DFT results

rVV10 predicts that a 2D slab of SnTiSe2Te2 has a calculated electronic band gap of 0.00 eV.
PBE predicts that VHf2AlO8 [I-4] (ε_biax = +2.4% in the (001) plane) has a lattice parameter a of 5.027 Å, a unit-cell edge length c of 10.28 Å, a crystallographic density Dx of 7.196 g/cm^3, an average nearest-neighbor distance of 1.871 Å, a shortest V–X distance (X in the first shell) of 1.763 Å and a maximum first-shell V–neighbour separation r_max of 1.763 Å.